DFT results

crystal, case, functional, remark, result
Cl_O in amorphous In-Ga-Zn-O (In:Ga:Zn = 4:1:1), "at an O site with original In–O bond lengths of 2.12, 2.15, 2.17 and 2.20 Å", DD-PBE0, a learned potential made the glass; not checked against measurements; one site in one model; includes a lasting rearrangement of the glass, "reaction energy of filling the O vacancy (negative if favourable) (from ½Cl2, charge 0 when empty and +1 when filled, Fermi level at the conduction band minimum) -1.81 eV; reaction energy of filling the O vacancy (negative if favourable) (from ½Cl2, charge +2 when empty and +1 when filled, Fermi level at the conduction band minimum) -1.13 eV"
Cl_O in amorphous In-Ga oxide (In:Ga = 1:5), mean value over the sites, DFT-r2SCAN, a learned potential made the glass; not checked against measurements, "reaction energy of filling the O vacancy (negative if favourable) (from ½Cl2, charge 0 when empty and +1 when filled, Fermi level at the conduction band minimum) -2.05 eV"
Cl_O in amorphous In-Ga-Zn-O (In:Ga:Zn = 5:1:3), mean value over the sites, DD-PBE0, a learned potential made the glass; not checked against measurements; the sites that gave a value needn't be typical, "reaction energy of filling the O vacancy (negative if favourable) (from ½Cl2, charge 0 when empty and +1 when filled, Fermi level at the conduction band minimum) -1.24 eV; reaction energy of filling the O vacancy (negative if favourable) (from ½Cl2, charge +2 when empty and +1 when filled, Fermi level at the conduction band minimum) -1.40 eV"
F_O in amorphous Ga-Zn oxide (Ga:Zn = 1:2), O site originally coordinated by two Ga at 1.86 and 1.88 Å and one Zn at 1.96 Å, DFT-r2SCAN, a learned potential made the glass; not checked against measurements; one site in one model, "reaction energy of filling the O vacancy (negative if favourable) (from ½F2, charge 0 when empty and +1 when filled, Fermi level at the conduction band minimum) -4.69 eV; reaction energy of filling the O vacancy (negative if favourable) (from ½F2, charge +2 when empty and +1 when filled, Fermi level at the conduction band minimum) -5.17 eV"